Computed values

compound; symmetry; case; functional; remark; result
CoPt2; Cmcm; -; r²SCAN; doubtful: it includes the strain energy of another functional's geometry; formation energy -0.12 eV/atom
tetragonal Ag2Sn; I4/mmm; (100) surface, 9.1 Å thick film; DFT-LDA; doubtful: it includes the strain energy of another functional's geometry; surface energy 0.86 J m⁻²
tetragonal Nb2Rh3Zn; P4/mmm; -; HISS; -; computed band-gap energy 0.00 eV
LiRhS2; P-3m1; -; HSE; -; "lattice constant a 3.543 angstrom; unit-cell parameter c 5.725 angstrom; ρ 4.643 g/cc; ⟨dNN⟩ 2.441 angstrom; average bond length from Li to its 8 closest atoms 2.685 angstrom"
tetragonal Pb2HfNbO6; I4mm; neutral Nb on the Pb site (Nb_Pb), simulation box of 30 atoms; MVS; -; mean density of states in a window of roughly ±0.4 eV centred on EF 0.292 states/eV per atom
Hf3Ta2NbN6; P3m1; -; HSE; -; mean density of states in a window of roughly ±0.4 eV centred on EF 0.225 states/eV per atom
rhombohedral ZrTi6Sn4; R-3m; -; GGA-PBEsol; -; mean density of states in a window of roughly ±0.4 eV centred on EF 1.029 states/eV per atom
Rb2MnCu2Te4; -; (110)-oriented film, about 8 Å thick, orientation given in the ordered crystal's axes, with selenium in place of the outermost tellurium; PBEsol+DMFT; -; "largest screened d-shell local moment in the paramagnetic phase 3.759 Bohr magnetons; highest instantaneous on-site magnetic moment of the d electrons 3.937 Bohr magnetons"